First-principles data

Q: What does LAK on r2SCAN geometries give for SnO2 (P42/mnm) with a substitutional phosphorus concentration of 1.7×10²¹ cm⁻³ (6.25% of the tin positions) (neutral dopants in a periodic supercell, undoped r2SCAN lattice parameters, without SOC) (remark: not checked against measurements)?
A: The energy shift of the top of the valence band on doping, with the cores of the host atoms lined up is 0.147 eV, the spectral weight retained by the valence band edge is 86 %, the projection of the VBM state onto P is 0.0 %, the CBM energy of the doped crystal relative to the pristine CBM, after alignment at the host cores is -0.364 eV, the remaining spectral weight at the bottom of the conduction band is 94 % and the P character at the bottom of the conduction band is 4.1 %.